With HSE06 hybrid DFT, we obtain for hexagonal BiCuSr (P-6m2) a bulk modulus of 43 GPa.